First-principles data

formula; space group; case; method; remark; result
orthorhombic Fe3NaCs2As4; #72; -; r²SCAN; -; "mass density 4.67 g/cc; E_compound − E_competing phases 13 meV per atom; cohesive energy of the solid 3.21 eV/atom"
Nb2NiOs5; I4/mmm; -; r²SCAN; -; V/N 14.5 Å³ per atom
hexagonal Rb2S; #189; -; r2SCAN+rVV10; -; bulk modulus B0 21 GPa
trigonal Ni3VMg2Sb3; #156; -; GGA-PBE; -; magnetic moment per atom 0.00 Bohr magnetons per atom
CoGaAl2O6; R3; -; r2SCAN+U; -; magnetic moment per atom 0.00 Bohr magnetons per atom
triclinic FeNaF4; #2; -; r2SCAN+U; -; magnetic moment per atom 0.28 Bohr magnetons per atom
monoclinic FeNiF6; #14; -; r2SCAN+U; -; "mass density 4.11 g/cc; E_compound − E_competing phases 21 meV per atom"
tetragonal RbNiC2N2Cl; #139; -; r²SCAN; -; "largest atomic magnetic moment 1.61 Bohr magnetons; μ0M 0.00 T; E(lowest non-FM order) − E(FM) -3 meV per magnetic atom"
rhombohedral CmHfTa3C5; #160; -; r²SCAN; -; "mass density 13.94 g/cc; E_compound − E_competing phases -7 meV per atom; cohesive energy of the solid 7.92 eV/atom; electronic DOS g(EF) 0.19 per eV per atom"
tetragonal BeMg3Se4; #121; -; an optimally tuned hybrid (PBE-based, with a spin-orbit correction); -; offset of the lowest direct gap above the band gap, calculated with the optimally tuned hybrid 0.00 eV
KNiF4; Cmcm; -; r2SCAN+U; -; formation energy per atom -2.31 eV/atom
Co2TaGa; Fm-3m; -; r²SCAN; -; "mass density 11.85 g/cc; cohesive energy of the solid 5.43 eV/atom; electronic DOS g(EF) 0.18 per eV per atom"
Sr3MgSiP4; C2; -; r²SCAN; -; formation energy per atom -1.08 eV/atom
orthorhombic Ga3ZnNiGd; #63; -; r2SCAN+rVV10; -; "largest atomic magnetic moment 7.10 Bohr magnetons; E(lowest non-FM order) − E(FM) -17 meV per magnetic atom"
orthorhombic AuNa2KO2; #58; -; r²SCAN; -; high-frequency dielectric constant ε∞ (r2SCAN) 3.38
trigonal GaSrGeH; #156; -; GGA-PBE; -; computed Eg (direct) 0.40 eV
rhombohedral Zn4KSbP2; #166; -; GGA-PBE; -; magnetic moment per atom 0.00 Bohr magnetons per atom
Cs2PSe5; P-1; -; r²SCAN; -; high-frequency dielectric constant ε∞ (r2SCAN) 4.60
orthorhombic Fe7Mn2Li2Ge9; #65; -; r²SCAN; -; "largest atomic magnetic moment 2.52 Bohr magnetons; μ0M 0.30 T; abs((N_↑ − N_↓)/(N_↑ + N_↓)) at EF 7 %; E(lowest non-FM order) − E(FM) -33.4 meV per magnetic atom"
orthorhombic TcMn2O4; #74; -; r2SCAN+U; -; formation energy per atom -1.91 eV/atom
monoclinic PmCl2F; #15; -; HSE; 4f levels left out; computed Eg (direct) 6.31 eV
YCu5S4; C2/m; no spin; GGA-PBE; -; V/N 17.3 Å³ per atom
monoclinic BiPmO3; #8; -; r²SCAN; -; formation energy per atom -2.48 eV/atom
hexagonal Ga2FeHf3Sc3; #189; -; GGA-PBE; -; "G-modulus 47 GPa; elastic modulus 119 GPa"